Simulation summary

Compound, Symmetry, Method, Remark, Result
monoclinic BaN, No. 12, r2SCAN+rVV10, -, avg. Bader vol. (Ba) 42.0 Å3; avg. Bader vol. (N) 16.6 Å3
monoclinic CrCuS4Zr, No. 10, DFT-r2SCAN, -, Néel point 63 K; magnetic transition temperature from mean-field theory (MFT) 109 K; asymptotic Curie temperature 39 K; bandwidth of spin-wave excitations 35 meV; maximum spin-wave velocity 4.8 km s⁻¹; minimum spin-wave velocity 2.7 km s⁻¹
monoclinic CaMg2Sr6, No. 12, DFT-r2SCAN, "metallic, and in good metals electrons carry most of the heat", B/G 2.32; speed of longitudinal sound waves 3.08 km s⁻¹; transverse wave speed c_T 1.61 km s⁻¹; v_m 1.81 km s⁻¹; Debye temperature 150 K; minimum lattice thermal conductivity 0.27 W/(m·K)
K2BiNpS4, P2/m, r2SCAN+rVV10, -, principal EFG component V_zz at the Bi site 6.91 ×10²¹ V/m²; η_Q(Bi) 0.60; absolute value of eQV_zz/h at the bismuth nucleus 70.5 MHz; highest nuclear quadrupole resonance frequency of bismuth 11.4 MHz
orthorhombic I7Na2RbSn2, No. 44, r2SCAN+rVV10, -, "per-atom electron population of the occupied Rb(4p) states 6.0; rubidium 4p band centre (filled states only, valence band top at zero) -11.69 eV; per-atom electron population of the occupied Sn(5s) states 1.9; tin 5s band centre (filled states only, valence band top at zero) -6.14 eV; per-atom electron population of the occupied Sn(5p) states 1.8; per-atom electron population of the occupied I(5p) states 5.4"
orthorhombic Fe5RuTi6, No. 71, DFT-r2SCAN, -, real dielectric function ε_1(633 nm) 22; ε_2 at 633 nm 36
huntite-type B4O12Sc3Y, -, DFT-r2SCAN, -, average electron effective mass 7.40 m_e
monoclinic AsPRh, No. 4, DFT-r2SCAN, -, B/G 1.57; speed of longitudinal sound waves 6.51 km s⁻¹; transverse wave speed c_T 3.82 km s⁻¹; v_m 4.24 km s⁻¹; Debye temperature 498 K; minimum lattice thermal conductivity 1.2 W/(m·K)
rhombohedral BaMgPd2, No. 166, DFT-r2SCAN, -, N_5d(E_F) of Ba in states/(eV·Ba atom) 0.55; N_4d(E_F) of Pd in states/(eV·Pd atom) 0.12
rhombohedral In3Te4, No. 166, r2SCAN+rVV10, -, Drude plasma energy ħΩ_p 3.21 eV; square root of the mean-square Fermi velocity 8.26 ×10⁵ m/s; electrical resistivity times electron MFP 40.4 ×10⁻¹⁶ Ω m²; minimum plasma frequency 1.62 eV; ħω_p (max) 3.76 eV; ρλ along the most favorable axis 30.1 ×10⁻¹⁶ Ω m²
RbCeSnSe3, P21/m, DFT-HSE06, -, theoretical bandgap 1.6 eV
tetragonal In4PtZn, No. 123, DFT-r2SCAN, -, bulk modulus B 72 GPa